First-principles data

When Ti on Mg's site next to interstitial H in MgO (Fm-3m) (charge 0, spin 1/2, about Cs symmetry, nucleus: O with 6 Mg at 2.03 to 2.19 Å and 1 H at 2.04 Å, 3.65 Å from the atom with the most spin) is calculated with HSE, the principal component of A(¹⁷O) with the smallest absolute value is 4.96 MHz, the intermediate-magnitude principal value of the ¹⁷O hyperfine tensor is 4.97 MHz, the oxygen-17 hyperfine interaction tensor eigenvalue farthest from zero is 7.53 MHz and the core-polarization contribution to the ¹⁷O isotropic hyperfine coupling constant is -0.85 MHz. When the (N(O)–V(O)) defect complex in HfSiO4 (No. 141) (defect charge +2, Cs point symmetry) is calculated with PBEsol at r2SCAN's lattice, the bond length r(N–Si) in the defect centre is 1.762 Å. We ran harmonic transition-state theory on optB88-vdW//rev-vdW-DF2 on MoO2I2(ads) → MoOI2(ads) + O(ads) on Mo(321) at a H precoverage of 10.8 nm⁻² (surface cell area 1.11 nm²) (remark: the same calculation in rev-vdW-DF2 missed its lab check on clean surfaces' barriers; the layer rearranges into a higher form than its reference, and a lower one may exist; it may split as it lands; may be too fast, as any rise to the separated fragments isn't counted) and found that its decadic logarithm of the forward rate coefficient in s⁻¹ at 200 °C is 6.8, its decadic logarithm of the forward rate coefficient in s⁻¹ at 300 °C is 8.0 and its decadic logarithm of the forward rate coefficient in s⁻¹ at 400 °C is 8.8. When a Ga atom (bonded to 4 O; 3.70 Å from the defect) at an O vacancy holding two H (charge 0; as two H on metals; the missing O was bonded to 2 In and 2 Zn; nearest metals Zn at 1.8 Å, In at 2.2 Å, In at 2.4 Å, Zn at 2.6 Å and Ga at 3.3 Å) in amorphous indium gallium zinc oxide with an atomic ratio of In:Ga:Zn = 1:1:2 is calculated with LAK on r2SCAN geometries (remark: such values missed their lab check; a learned potential made the glass), the ⁷¹Ga quadrupolar coupling constant C_Q is -22.6 MHz. When the (Al(C)–O(C)) defect complex in C (No. 227) (charge -1, Cs symmetry, atom: the defect's O, with 2 C and 1 Al as neighbours) is calculated with r²SCAN, the Einstein frequency along the stiffest axis (all other atoms fixed) is 969 cm-1, the Einstein-oscillator wavenumber ν̃_E for one atom vibrating along its second-stiffest axis in an otherwise rigid lattice is 891 cm-1 and the lowest vibrational wavenumber from the single-atom partial Hessian (all other atoms frozen) is 497 cm-1. When the Cr(Zn) defect in zincite (ZnO) (total magnetization (μB): 2 for q = +2, 3 for q = +1) is calculated with HISS (remark: such barriers missed their lab check, and real ones can be far lower), the nonradiative electron capture barrier in the Marcus approximation, charge state +2 before capture is 0.04 eV, the classical h⁺ capture barrier (CCD curve crossing, q_initial = +1) is 0.01 eV and the Marcus hole-capture barrier, q = +1 is 0.00 eV. We ran rev-vdW-DF2 on the band of the N-H stretch of NH bonded to three Al (one mode per cell) at the reacting site after the step N-H* + N-Hf(NH2)3* → (N)2Hf(NH2)2* + NH3 (earlier: HfCl4 binds at N-H and loses Cl as HCl, then NH3 replaces the grafted group's Cl with NH2, releasing HCl (three times)) on (10-10) face of AlN whose topmost Al atoms each carry one NH2 and whose topmost N atoms each carry one H (cell area 0.9 nm²) (remark: the product may have lower forms) and found that its mean length of the bonds involved in the stretch is 1.035 Å. We ran HSE on In_Si point defect close to the interface of amorphous SiO2 on amorphous InGaZnO4 (0.2 Å into the amorphous SiO2 from interface 1, at a site bonded to 4 O, Fermi level at the VBM of amorphous InGaZnO4, against tetragonal In and Si) (remark: one site in one model; a hybrid's energy for a metal is a doubtful reference; not checked against measurements) and found that its formation energy of the defect with charge q = 0 is 6.44 eV and its formation energy of the defect with charge q = -1 is 7.56 eV. We ran transition-state theory on RPBE//r2SCAN+rVV10 on the reaction Si-H* + ZrI4 → Si-ZrI3* + HI (ligand exchange on a hydrogen-ended surface) on Si(100)-(2×1), with one H on each dimer atom (1.18 nm² cell) (remark: not checked against measurements) and found that its log10 of the gas-surface reaction rate per available site (s⁻¹) at a reactant partial pressure of 1 Torr and 100 °C is -33.4, its log10 of the gas-surface reaction rate per available site (s⁻¹) at a reactant partial pressure of 1 Torr and 200 °C is -26.4, its log10 of the gas-surface reaction rate per available site (s⁻¹) at a reactant partial pressure of 1 Torr and 300 °C is -21.8 and its log10 of the gas-surface reaction rate per available site (s⁻¹) at a reactant partial pressure of 1 Torr and 400 °C is -18.5. When chlorine-assisted abstraction HCOOH* + Cl* → HCOO* + HCl* on Rh(211) precovered with 5.6 Cl per nm² (surface cell area 1.07 nm²) is calculated with optB88-vdW//rev-vdW-DF2 (remark: the same calculation in rev-vdW-DF2 missed its lab check on clean surfaces' barriers; the saddle has no imaginary mode on a rigid slab), the activation energy E_a (reference: reactants adsorbed separately) is 0.45 eV, the E_a,rev (from separately adsorbed products) is 0.08 eV and the change in apparent activation energy relative to the clean surface, both measured from the gas phase is 0.96 eV. We ran LAK on r2SCAN geometries on a Ga atom (bonded to 5 O; 2.70 Å from the defect) at interstitial H (charge -1; as a hydroxyl; nearest metals Ga at 2.4 Å, Ga at 2.5 Å, Ga at 2.7 Å, Ga at 2.9 Å and Ga at 3.2 Å) in amorphous Ga2O3 (a-Ga2O3) (remark: such values missed their lab check; a learned potential made the glass; metals trap two of the electrons; includes a lasting rearrangement of the glass) and found that its ⁷¹Ga quadrupolar coupling constant C_Q is 19.5 MHz. We ran r2SCAN+rVV10 on rescaled r2SCAN geometries on the O(i) defect in MoSi2 (No. 139) (lowest-energy site, O coordinated by 2 Si and 2 Mo, O from H2O with H2 as by-product) (remark: not checked against measurements) and found that its dissolution energy neglecting zero-point vibrations is 3.57 eV and its solution energy including r2SCAN zero-point energy is 3.36 eV. We ran r²SCAN on a free-standing 0.92 nm diameter [001] nanowire of HfSi2 (Cmcm) (15 atoms per repeat, as Hf5Si10) (remark: partly reconstructed from the ideal cut; magnetic here, unlike the bulk, perhaps spuriously) and found that its average change in bond distances from the unrelaxed bulk cut to the optimized geometry is 2.8 % and its maximum internuclear distance across the wire is 9.3 Å. We ran r2SCAN+rVV10 on the reaction SiH2Br2(g) → SiH2Br* + Br* (dissociative adsorption) at the two atoms of one dimer (bare Ge and bare Ge) on H/Ge(001)-(2×1), H-covered everywhere but the reaction site (2.56 nm² surface cell) (remark: this method missed its lab check on barriers; a barrierless path may exist) and found that its ΔE‡ (from the adsorbed state) is 0.16 eV, its transition-state energy relative to the separated reactants is -0.32 eV, its energy barrier of the reverse step is 1.45 eV and its energetic span δE, max(E_j − E_i) with state j after state i is 0.16 eV. We ran HSE on the (Al(Ge)–Ga(Ge)) defect complex in rutile GeO2 (charge -1, spin 1/2, about Cs symmetry, nucleus: Ge with 6 O at 1.86 to 1.93 Å, 3.32 Å from the atom with the most spin) (remark: the isotropic part lacks core polarization) and found that its principal HFCC A(⁷³Ge), smallest in magnitude is 1.22 MHz, its ⁷³Ge A-tensor principal component (second largest in magnitude) is 1.39 MHz and its ⁷³Ge A-tensor eigenvalue of largest magnitude is 1.39 MHz. We ran r2SCAN with semicore states on a Ga atom (bonded to 5 O at 1.86 to 2.04 Å) in Ga-Zn-O in the amorphous phase (Ga:Zn at. ratio 5:1) (melt-quench model no. 3, without defects) (remark: such values missed their lab check; a learned potential made the glass) and found that its ⁷¹Ga quadrupolar coupling constant C_Q is 20.1 MHz. When the reaction Si(CH3)3(N(C(CH3)(NCH(CH3)2))(CH(CH3)2))* → Si(CH3)2(N(C(CH3)(NCH(CH3)2))(CH(CH3)2))* + CH3* on Co(0001) is calculated with harmonic transition-state theory on rev-vdW-DF2 (remark: this method missed its lab check on barriers), the decadic logarithm of the forward rate coefficient in s⁻¹ at 200 °C is -3.0, the decadic logarithm of the forward rate coefficient in s⁻¹ at 300 °C is -0.9, the decadic logarithm of the forward rate coefficient in s⁻¹ at 400 °C is 0.5, the common logarithm of the rate constant of the back reaction in s⁻¹ per site, at 300 °C and unit coverages is -7.9 and the log10 of the reactive uptake coefficient per gas-surface collision at T = 300 °C is -11.1. When the second intermediate in the aqueous oxidation of the Ge-Si bond of Ge(OH)2-Si on an edge of a ten-atom cage cut from silicon and capped with H, as on a (100) face, with Si elsewhere (a cluster model of SiGe) by H2O2 (3 further explicit waters, etchant at 1 mol/L, multistep oxidation; at this point: with the bond broken and nothing in its place) is calculated with ωB97M-V/SMD//B3LYP-D4, the Wiberg bond order (WBO) of the germanium–silicon bond to the leaving group is 0.19, the intrinsic atomic orbital partial charge on the central germanium atom is 0.51 e and the IAO-derived partial atomic charge on the Si being displaced is 0.61 e. We ran PBE0-D3(BJ)/SMD//B3LYP-D4 on the aqueous cleavage of the Si-O bond of SiF3-OAl(OH)2(H2O) (a cluster model of a silicate of Al) by HF2⁻ (3 further explicit waters, etchant at 1 mol/L, associative path) (remark: this method missed its lab check; another path, with a much lower barrier, may be taken instead; the metal has fewer neighbors than in many solids, so may react far more easily than its film; the metal may hold too few waters; forms with a further bridge, which can be much lower, were left out) and found that its largest free energy barrier at 25 °C measured from the reactants or any preceding minimum is 39.2 kJ/mol and its lg(k/s⁻¹) per bond from Eyring theory at 25 °C and c(etchant) = 1 mol/L is 5.9. We ran ωB97X-D3(BJ) on the gas-phase oxidative addition Pt(CH3)2(CO) + CH4 → PtH(CH3)3(CO) (remark: a species has a lower, rearranged form) and found that its r(C···H) in the product (cleaved bond) is 2.50 Å, its product Mayer bond order for the broken carbon–hydrogen bond is 0.06, its product Pt-C bond length (bond formed by the reaction) is 2.13 Å, its Mayer's bond order for the new platinum-carbon bond in the reaction product is 0.82, its product Pt-H bond length (bond formed by the reaction) is 1.58 Å and its Mayer's bond order for the new platinum-hydrogen bond in the reaction product is 0.86. We ran r2SCAN-D4//ωB97X-D3(BJ) on the reactant complex (RC) of the protolysis Nb(CH3O)2Cl3(g) + CH3OH(g) → Nb(CH3O)3Cl2(g) + HCl(g) (2S+1 = 1) (remark: not checked against measurements) and found that its enthalpy relative to the separated reactants at 298 K is -72.7 kJ/mol. We ran r2SCAN with semicore states on an O atom (bonded to 3 In at 2.05 to 2.09 Å) in amorphous In2O3 (defect-free, quenched sample 6) (remark: such values missed their lab check; a learned potential made the glass) and found that its C_Q(¹⁷O) is 4.57 MHz. We ran rev-vdW-DF2 on the sublimation 1/4 Mg4(OiPr)4(Me)4(s) → MgC4H10O(g) (molecular solid, space group: P2/c, formula units per primitive cell: 2) (remark: this method missed its lab check on differences between like compounds; probably too high, as the crystal has no thermal expansion or disorder) and found that its molar sublimation entropy Δ_subS_m(298 K, 1 bar) is 226 J/(mol K). When Si3H8 on Si-terminated CoSi2(111) with 0.7 iPr-DAD nm⁻² preadsorbed (1.49 nm² cell, iPr-dad: 1,4-diisopropyl-1,4-diazabutadiene) is calculated with r2SCAN+rVV10//rev-vdW-DF2 (remark: the same calculation in rev-vdW-DF2 missed its lab check on clean surfaces), the E_ads (negative if bound) is -0.64 eV. When BP (F-43m) with a substitutional selenium concentration of 2.7×10²¹ cm⁻³ (6.25% of the phosphorus sublattice) (periodically repeated neutral dopants, lattice constants fixed at the undoped r2SCAN values, no SOC) is calculated with LAK on r2SCAN geometries (remark: the same calculation in HSE06 missed its lab check), the m*_opt (undoped host, rigid bands, same electron concentration) is 0.452 mₑ and the unscreened plasma energy of the undoped host in the rigid-band approximation at the same electron concentration is 2.86 eV. We ran optB88-vdW on rev-vdW-DF2 geometries on an ordered monolayer of the phosphonic acid C2H7O3P (R-PO(OH)2 → RPO3H* + H*, R = ethyl, H* on a surface anion) on unmodified GaN (10-10) surface (molecular coverage 3.04 nm⁻², 1 per periodic cell) (remark: this kind of calculation missed its lab check; such changes were mostly too negative; protons moved, so the layer isn't quite the equation's product) and found that its change in work function after coating, taken as the vacuum-level step with band bending neglected is 0.35 eV. We ran r2SCAN+rVV10 on a polar Pca2_1 ZrO2(001) slab between the (110) faces of two iridium electrodes shorted together (8 cation planes thick, fcc Ir strained to fit the film, abrupt single-domain model, polarization counted from cubic fluorite, polarized from bottom to top, with one O moved from the film's outermost layer into the electrode at the bottom interface, one per 80 Å², neutral cell) (remark: not checked against measurements) and found that its nearest Zr-to-vacancy distance (relaxed) is 2.28 Å, its nearest O-to-vacancy distance (relaxed) is 2.55 Å, its nearest Ir-to-vacancy distance (relaxed) is 1.70 Å and its relaxed O–Ir nearest-neighbor distance of the moved O is 1.99 Å. When Cl on O's site in amorphous Ga-Zn oxide (Ga:Zn = 1:2) (Fermi level at the conduction band minimum, against ½Cl2 and ½O2) is calculated with DD-PBE0 (remark: a learned potential made the glass; not checked against measurements; some of its traps are shallow in r2SCAN, and may ionise in a larger cell), the std. dev. of formation energy over sites, q = -1 is 0.60 eV. We ran ωB97X-D3(BJ) on the gas-phase reaction Rh[MeC(NMe)2](CO)2 + H → Rh(CH3NC(CH2)NCH3)(CO)2 + H2 (Me-amd: N,N'-dimethylacetamidinate) and found that its reaction entropy ΔS_r (298 K, 1 bar) is 14.0 J/(mol K). When the aqueous reaction of H3PO4 with Si(NH2)3–NH2 (a molecular model of silicon nitride) to cleave the Si–N linkage (extra explicit waters: 2, etchant: 1 M, mechanism: associative, path: alternative to the lowest found) is calculated with PBE0-D3(BJ)/SMD//B3LYP-D4 (remark: this method missed its lab check; ωB97M-V's Si-N barriers are far below those from measured etch rates), the largest free energy barrier at 25 °C measured from the reactants or any preceding minimum is 54.0 kJ/mol. When the NH3-assisted Ge-Si hydrolysis step in aqueous etching of SiGe (modeled by the Ge(SiH3)3-SiH3 cluster) (3 additional explicit water molecules, 1 M etchant, direct pathway without adduct formation) is calculated with LC-ωPBE-D3(BJ)/SMD//B3LYP-D4 (remark: this method missed its lab check), the reactant-complex free energy at 25 °C, referenced to the free reactants is 30.8 kJ/mol, the Gibbs free energy change from the isolated reactants to the first transition state, where the germanium–oxygen bond forms and the germanium–silicon bond breaks, at 25 °C is 198.5 kJ/mol, the free energy at 25 °C of the bond-cleaved intermediate with a new group on the centre, relative to the isolated reactants is 169.3 kJ/mol, the free energy of the hydrogen-transfer transition state TS2 with respect to the isolated reactants at 25 °C is 174.9 kJ/mol and the free energy of the product complex with respect to the isolated reactants at 25 °C is 53.2 kJ/mol. When W on Hf's site next to Y on Hf's site in HfZrO4 (Pc) (polar orthorhombic phase, Hf and Zr in alternate (001) planes, charge -1, spin 1, about C1 symmetry) is calculated with r2SCAN on HSE06 geometries, the combined contribution of all hafnium atoms to the net spin magnetisation is 0.03 electrons, the combined contribution of all oxygen atoms to the net spin magnetisation is 0.42 electrons, the combined contribution of all tungsten atoms to the net spin magnetisation is 1.47 electrons, the combined contribution of all yttrium atoms to the net spin magnetisation is 0.00 electrons and the combined contribution of all zirconium atoms to the net spin magnetisation is 0.07 electrons.